Simulation summary

Task: estimate the r2SCAN result for CoPTe (space group P213).
Answer: direction-averaged hole mass m_h (harmonic mean) 0.335 m_0